r2SCAN run on strontium ruthenium hydride SrRuH8 [I4_1/acd] finished: magnetic moment = 0.00 Bohr magnetons per atom
r²SCAN+rVV10 run on CsKBiS2 [Pc] finished: magnetic moment = 0.00 Bohr magnetons per atom
r2SCAN run on tantalum vanadium tungsten sulfide Ta7V12WS38 [P3] (remark: the magnetic order is undecided) finished: magnetic moment = 0.40 Bohr magnetons per atom
r2SCAN run on Ag2HgSiO4 [I-4] finished: magnetic moment = 0.00 Bohr magnetons per atom
HSE06+D3 run on BiTi6S13Cl [R3] finished: magnetic moment = 0.00 Bohr magnetons per atom
r2SCAN run on ordered Mg0.25Zn0.75Se [I-42m] finished: magnetic moment = 0.00 Bohr magnetons per atom
PBEsol run on BaAl2Si2O8 [P4_222] finished: magnetic moment = 0.00 Bohr magnetons per atom
r2SCAN run on MnGe2O6 [Pbcn] finished: magnetic moment = 0.00 Bohr magnetons per atom